According to PBE, OsFeSb3As (Pm) (+1.5% uniaxial strain along [010]) has a calculated electronic band gap of 0.00 eV.

At the MEAM (force field) level, delta-TiN (+1% uniaxial strain along [001]) shows an E_strain of 1.754 meV per atom and a stress along the uniaxial loading direction (positive for tension) of 5.819 GPa.

At the PBEsol level, LaScHf2O7 (C2) (-0.8% uniaxial strain along [010]) shows a unit-cell parameter a of 6.917 angstrom, a unit cell dimension b of 9.073 angstrom, a c of 5.447 angstrom, a mass density of 6.392 g/cc, a ⟨dNN⟩ of 2.006 angstrom and a minimum first-shell coordination distance d_min of O of 1.951 angstrom.

According to rVV10, CuSnO2 (P4mm) has an atomic volume of 16.1 Å3/atom.

According to PBE, Co₃Fe₄Mn (Cmm2) (-1.5% biaxial strain in the (001) plane) has a unit-cell parameter a of 2.768 angstrom, a unit cell dimension b of 3.974 angstrom, a c of 16.25 angstrom, a mass density of 8.451 g/cc, a ⟨dNN⟩ of 2.422 angstrom and a minimum first-shell coordination distance d_min of Fe of 2.422 angstrom.

At the PBE level, Pt₃IrSi₄ (Pm) (-0.75% biaxial strain in the (001) plane) shows a N(E) within ~0.2 eV of EF of 0.241 states/eV per atom, an E_strain of 1.704 meV per atom and a mean in-plane stress σ∥ (positive = tensile) of -2.414 GPa.

At the LDA level, wurtzite CdTe (P6₃mc) shows a lowest optical phonon frequency at Γ (imaginary shown as negative) of 27.98 cm⁻¹.

At the LDA level, ordered Hf₀.₅Zr₀.₅O₂ (Pmmn) (+0.8% biaxial strain in the (001) plane) shows an atomic volume of 10.8 Å3/atom.